Calculated properties

We ran r2SCAN on Ge on the Al site in cubic Al8SbAs7 (space group F-43m) (ordered-alloy host, Wyckoff position 16e, coordinated by 3 As and 1 Sb (mean bond length 2.49 Å)) and found that its Bader charge of the Ge atom in charge state +1 is 0.41 e. We ran r²SCAN+rVV10 on a neutral Ge atom on Al's site in AlSb(110) clean surface (1.61 nm² slab cell) and found that its Ge Bader charge, top atomic layer is 0.01 e, its QTAIM charge of the Ge atom in the second atomic layer is 0.07 e, its Bader charge of the Ge atom in the third atomic layer is 0.05 e, its q_Bader(Ge), fourth atomic layer is 0.09 e and its net atomic charge of Ge from Bader analysis, sixth layer is 0.10 e.